{"compound": "3C-SiC", "space_group": "F-43m", "system": "B(C), 1 out of 27", "method": "PET-OMat-S (machine-learned potential)", "substitution energy [eV]": 2.08}
{"compound": "In2GaTe3", "space_group": "P-3m1", "system": "Ge substituting for Ga, 1 in 4", "method": "GGA-PBE", "substitution energy [eV]": 0.30}
{"compound": "MgCuP", "space_group": "Pnma", "system": "Ni(Cu), 1 out of 8", "method": "PET-OMat-S (machine-learned potential)", "substitution energy [eV]": -0.36}
{"compound": "4H-Ge", "space_group": "P63/mmc", "system": "P substituting for Ge (site 1 of 2), 1 in 32", "method": "GGA-PBE", "remark": "doubtful", "substitution energy [eV]": 0.31}
{"compound": "Ba2SrPt3Sb3", "space_group": "R32", "system": "Sn(Sb), 1 out of 12", "method": "PET-OMat-S (machine-learned potential)", "substitution energy [eV]": 0.47}
{"compound": "ordered Mg0.5Cd0.5S0.5Se0.5", "space_group": "Pmm2", "system": "Sb(Se) (site 1 of 3), 1 out of 6", "method": "GGA-PBEsol", "substitution energy [eV]": 3.33}
{"compound": "CsCl-type ScAg", "system": "Ta(Sc), 1 out of 16", "method": "r²SCAN", "substitution energy [eV]": 2.44}
{"compound": "RuPtO4", "space_group": "Cmmm", "system": "N substituting for O (next to 1 Pt and 2 Ru), 1 in 16", "method": "GGA-PBE", "remark": "doubtful: it includes the strain energy of another functional's geometry", "substitution energy [eV]": 1.99}
{"compound": "ordered Hf0.5Zr0.5S2", "space_group": "P21/m", "system": "Sb(Zr), 1 out of 4", "method": "GGA-PBE", "remark": "doubtful: it includes the strain energy of another functional's geometry", "substitution energy [eV]": 4.89}
{"compound": "rock-salt PbSe", "space_group": "Fm-3m", "system": "Au(Pb), 1 out of 16", "method": "GGA-PBEsol", "remark": "doubtful: it includes the strain energy of another functional's geometry", "substitution energy [eV]": 2.41}
{"compound": "ZnAl2O4", "space_group": "I41/amd", "system": "Sb(Zn), 1 out of 4", "method": "PW91", "remark": "doubtful: it includes the strain energy of another functional's geometry", "substitution energy [eV]": 5.48}
{"compound": "Zr2GeSiO8", "space_group": "I-4", "system": "Ta substituting for Zr (site 1 of 2), 1 in 8", "method": "PET-OMat-S+D3(BJ) (machine-learned potential)", "substitution energy [eV]": 2.05}
{"compound": "Li5CuCl6", "space_group": "P3m1", "system": "Mg(Li) (site 2 of 5), 1 out of 15", "method": "GGA-PBE", "substitution energy [eV]": 2.72}
{"compound": "HfOs2", "space_group": "P63/mmc", "system": "Ti(Hf), 1 out of 12", "method": "GGA-PBE", "substitution energy [eV]": 0.54}
{"compound": "Hf3Zr2Se10", "space_group": "P-3m1", "system": "Sb substituting for Se (site 1 of 5), 1 in 30", "method": "PBE+D3(BJ)", "substitution energy [eV]": 2.45}
{"compound": "Cu4SnP10", "space_group": "R3m", "system": "Ge(P) (site 1 of 4), 1 out of 20", "method": "r²SCAN", "substitution energy [eV]": 1.29}
{"compound": "ordered GaSe0.75S0.25", "space_group": "P3m1", "system": "Al(Ga) (site 1 of 4), 1 out of 16", "method": "PET-OMat-S+D3(BJ) (machine-learned potential)", "substitution energy [eV]": -0.45}
{"compound": "ordered Sn0.125Ge0.875", "space_group": "P3m1", "system": "In(Sn), 1 out of 4", "method": "PET-OMat-S (machine-learned potential)", "substitution energy [eV]": 0.32}
{"compound": "WTi3C4", "space_group": "R-3m", "system": "Hf(Ti) (site 2 of 2), 1 out of 12", "method": "rVV10", "remark": "doubtful: it includes the strain energy of another functional's geometry", "substitution energy [eV]": 0.19}
{"compound": "ordered Ta0.5Nb0.5C", "space_group": "P3m1", "system": "Pb(Ta), 1 out of 9", "method": "GGA-PBEsol", "substitution energy [eV]": 4.25}
{"compound": "Ge2Si5", "space_group": "R3m", "system": "Al(Si) (site 4 of 10), 1 out of 30", "method": "PET-OMat-S (machine-learned potential)", "substitution energy [eV]": 0.46}
{"compound": "InBr", "space_group": "Cmcm", "system": "Te substituting for Br, 1 in 12", "method": "rev-vdW-DF2", "substitution energy [eV]": 1.89}
{"compound": "W3S5Se", "space_group": "Cm", "system": "Ta(W) (next to 5 S and 1 Se), 1 out of 9", "method": "r²SCAN", "remark": "doubtful: it includes the strain energy of another functional's geometry", "substitution energy [eV]": -0.87}
{"compound": "Hf3CN2", "space_group": "P-3m1", "system": "P(C), 1 out of 4", "method": "GGA-PBE", "substitution energy [eV]": 1.82}